First-principles data

| compound | case | method | remark | result |
|---|---|---|---|---|
| a-SiO2 with a surface OH coverage of 4.1 per nm² | reaction O-H* + Ru(cymene)(chd) → O-Ru(chd)(cymene·H)* (Ru(cymene)(chd) = (1,3-cyclohexadiene)(p-cymene)ruthenium), 1.45 nm² cell | r2SCAN+rVV10 | this method missed its lab check on barriers; a lower path may exist; one patch of a glass that a learned potential made; the adsorbed and transition states count from slightly different forms of the surface; the reference surface relaxed to a lower form; the slab has a lower form | surface reaction barrier starting from the adsorbed state 1.56 eV |
| Si(100)-(2×1), with one H on each dimer atom | etch step H2O2(g) → H2O (near the surface, with no covalent bond to it) + O (on the site's own Si and its neighbour Ge), with the surface's Si-Ge (the named bond) parted (the first reaction of H2O2 near the Si-Ge dimer bond of (*Ge)2(*GeH)SiH; Ge in place of three of the site's Si neighbours), 1.18 nm² cell | r2SCAN+rVV10 | this method missed its lab check on barriers; another bond may react more easily | E(TS) − E(adsorbed state) 0.68 eV; energy of the transition state relative to the isolated reactants 0.44 eV; transition-state energy relative to the final state, ETS − EFS 5.17 eV; maximum energy climb along the reaction path, from any state to a later one 0.68 eV |